First-principles data

With PBEsol, we obtain for a (10-11) film of Pd7Ag2 (slab thickness ca. 11 Å, Miller indices {311} in the underlying cubic lattice, Au substitution at the outermost Ag positions) an electronic density of states near the Fermi level (within about 0.2 eV) of 1.590 states/eV per atom.
Calculations on tetragonal Y2ScIn2(100) surface [P4/mbm] (3.9 Å slab) with HSE06 yield an electronic density of states near the Fermi level (within about 0.2 eV) of 0.965 states/eV per atom.
With r²SCAN, we obtain for tetragonal LaRhNiSnSb(100) surface [P4/nmm] (8.8 Å slab) (remark: doubtful) an electronic density of states near the Fermi level (within about 0.2 eV) of 0.508 states/eV per atom.
With r²SCAN, we obtain for tetragonal Hf5Co4Pd [P4/mmm] an electronic density of states near the Fermi level (within about 0.2 eV) of 0.569 states/eV per atom, a near-EF spin polarization of 34.01 % and a highest spin moment of any atom of 1.489 Bohr magnetons.
With optPBE-vdW, we obtain for the (100) surface of SrNi5P2 [Immm] (9.1 Å film) an electronic density of states near the Fermi level (within about 0.2 eV) of 0.683 states/eV per atom.
Calculations on tetragonal Co2PtNi2(110) surface [I4/mmm] (3.6 Å slab) with r²SCAN (remark: doubtful) yield an electronic density of states near the Fermi level (within about 0.2 eV) of 0.988 states/eV per atom.
With r²SCAN, we obtain for tetragonal FeCo4(110) surface [I4/m] (4.4 Å slab) an electronic density of states near the Fermi level (within about 0.2 eV) of 0.781 states/eV per atom, a near-EF spin polarization of -54.60 % and a highest spin moment of any atom of 2.872 Bohr magnetons.
Calculations on tetragonal Cs2RbNbOF5(100) surface [I4mm] (6.6 Å slab) with r²SCAN (remark: doubtful: the average over energy may be far from the value at the Fermi level itself, and can even change the other way) yield an electronic density of states near the Fermi level (within about 0.2 eV) of 0.747 states/eV per atom.
Calculations on rhombohedral MgVN2(10-10) surface [R-3m] (5.8 Å slab) with r2SCAN+D3(BJ)-ATM yield an electronic density of states near the Fermi level (within about 0.2 eV) of 0.130 states/eV per atom, a near-EF spin polarization of 80.86 % and a highest spin moment of any atom of 1.579 Bohr magnetons.
Calculations on monoclinic TaNi5(100) surface [C2/m] (3.8 Å slab) with HSE12s yield an electronic density of states near the Fermi level (within about 0.2 eV) of 0.555 states/eV per atom.
With r²SCAN, we obtain for cubic ZrRuNiIn(110) surface [F-43m] (4.5 Å slab) an electronic density of states near the Fermi level (within about 0.2 eV) of 0.561 states/eV per atom.
With HSE06, we obtain for the (10-11) surface of RhPt2Al4 [R-3m] (10.8 Å film) an electronic density of states near the Fermi level (within about 0.2 eV) of 0.133 states/eV per atom.
With N12, we obtain for orthorhombic Fe5Si(010) surface [Cmmm] (5.9 Å slab) an electronic density of states near the Fermi level (within about 0.2 eV) of 1.150 states/eV per atom, a near-EF spin polarization of -10.14 % and a highest spin moment of any atom of 2.183 Bohr magnetons.
Calculations on tetragonal Co2ZnAl3(110) surface [P4/mmm] (4.0 Å slab) with r2SCAN+rVV10 (remark: doubtful) yield an electronic density of states near the Fermi level (within about 0.2 eV) of 0.363 states/eV per atom and a near-EF spin polarization of -22.62 %.
With HSE06, we obtain for orthorhombic Ti2VSi3(010) surface [Amm2] (3.7 Å slab) an electronic density of states near the Fermi level (within about 0.2 eV) of 0.492 states/eV per atom.
With rev-vdW-DF2, we obtain for cubic TiIrPdCu(110) surface [F-43m] (10.7 Å slab) an electronic density of states near the Fermi level (within about 0.2 eV) of 0.467 states/eV per atom.
With mTASK, we obtain for tetragonal CoNi2Cu(100) surface [I4/mmm] (3.5 Å slab) an electronic density of states near the Fermi level (within about 0.2 eV) of 0.767 states/eV per atom, a near-EF spin polarization of -65.22 % and a highest spin moment of any atom of 2.175 Bohr magnetons.
With PBEsol, we obtain for tetragonal NbV4Mn5(101) surface [P4/mmm] (8.5 Å slab) an electronic density of states near the Fermi level (within about 0.2 eV) of 0.891 states/eV per atom.
Calculations on a (010) film of Ru2CuAl3 (about 12 Å thick ({110} on the underlying cubic axes)) with rMS-RPBEl yield an electronic density of states near the Fermi level (within about 0.2 eV) of 0.354 states/eV per atom.
With r²SCAN, we obtain for trigonal YSc2S3(10-10) surface [P-3m1] (12.9 Å slab) an electronic density of states near the Fermi level (within about 0.2 eV) of 0.521 states/eV per atom.
Calculations on orthorhombic V2WSi6(001) surface [C222] (6.4 Å slab) with HSE06 yield an electronic density of states near the Fermi level (within about 0.2 eV) of 0.591 states/eV per atom.
With r2SCAN+rVV10, we obtain for monoclinic Ni3In4 [C2/m] an electronic density of states near the Fermi level (within about 0.2 eV) of 0.528 states/eV per atom.
Calculations on rutile MoO2(110) surface (13.1 Å slab) with HSE06 yield an electronic density of states near the Fermi level (within about 0.2 eV) of 0.108 states/eV per atom, a near-EF spin polarization of 100 % and a highest spin moment of any atom of 1.489 Bohr magnetons.
With LDA, we obtain for hexagonal AuInBi(11-20) surface [P63mc] (9.0 Å slab) an electronic density of states near the Fermi level (within about 0.2 eV) of 0.339 states/eV per atom.